HfZr₂TiN₄ (hafnium zirconium titanium nitride) (C2) was studied in HSE (remark: doubtful: it includes the strain energy of another functional's geometry), where its ΔEf equals -1.8 eV per atom.

Within PET-OMat-S (machine-learned potential), In3Al2P2N2As (Pm) is found to have a ΔEf of -0.2 eV per atom.

Within AM05, TiNb₂PtCu₆ intermetallic (P4mm) is found to have a ΔEf of -0.1 eV per atom.

Ti₃Ni₄ intermetallic (I4/mmm) was studied in HSE, where its ΔEf equals -0.3 eV per atom.

Within HSE, Ti₄Ga₂GeC (P3̄m1) (remark: doubtful: it includes the strain energy of another functional's geometry) is found to have a ΔEf of -0.6 eV per atom.

Nb₂Co₄Si₃ (niobium cobalt silicide) (P3̄m1) was studied in HSE (remark: doubtful: it includes the strain energy of another functional's geometry), where its ΔEf equals 0.0 eV per atom.

Zr5Zn2C3 (R-3m) was studied in r²SCAN+SOC (remark: doubtful: it includes the strain energy of another functional's geometry), where its ΔEf equals -0.7 eV per atom.

Sc₅Ir₆Al intermetallic (Immm) was studied in PET-OMat-S (machine-learned potential), where its ΔEf equals -1.0 eV per atom.

TiPtS₂Se₂ (P3̄m1) was studied in SCAN+rVV10, where its ΔEf equals -1.0 eV per atom.

Ag₃Mn₃VS₈ (silver manganese vanadium sulfide) (R3̄m) was studied in PET-OMat-S (machine-learned potential), where its ΔEf equals -0.4 eV per atom.

Within HSE, SrAu₂GeS₂Se₂ (P2₁2₁2) (ordered P21212 structure with 54% unlike-atom pairs) is found to have a ΔEf of -0.8 eV per atom.

Within BLYP, ZrRuFeSn intermetallic (P4̄3m) (remark: doubtful: it includes the strain energy of another functional's geometry) is found to have a ΔEf of -0.2 eV per atom.

Within rVV10, AsSI (P-1) is found to have a ΔEf of -0.4 eV per atom.

Within MACE-MPA-0 (machine-learned potential), Ag₂MnSiSSe₃ (Cm) is found to have a ΔEf of -0.4 eV per atom.

Lu2AsO2 (I4/mmm) was studied in GGA-PBEsol, where its ΔEf equals -2.7 eV per atom.

Within MACE-MPA-0 (machine-learned potential), MgScAlHfO₆ (R3) is found to have a ΔEf of -3.3 eV per atom.